First-principles data

* Bi3CuO6 (P2/m): r2SCAN computed E_g^dir 0.80 eV, computed electronic band gap E_g with SOC included 0.71 eV
* CrSb3(PO4)6 (R3): HSE06 computed E_g^dir 4.16 eV, computed electronic band gap E_g with SOC included 4.11 eV
* C14H16N2O3 (P-1): HSE06 computed E_g^dir 3.40 eV, computed electronic band gap E_g with SOC included 3.38 eV
* CsKEu2Bi2 (P4mm, no. 99): HSE06 computed E_g^dir 1.26 eV
* BiAsSe3 (R3m): HSE06 computed E_g^dir 0.77 eV, computed electronic band gap E_g with SOC included 0.47 eV, computed minimum direct band gap with spin-orbit coupling 0.47 eV
* NH4VO2(HPO4) (Pca21): HSE06 computed E_g^dir 3.95 eV, computed electronic band gap E_g with SOC included 3.95 eV
* BaSrB2O5 (P21/c, no. 14): r2SCAN computed E_g^dir 4.95 eV
* Li3Sm2DyS6 (C2/m, no. 12): HSE06 (remark: 4f levels left out) computed E_g^dir 3.22 eV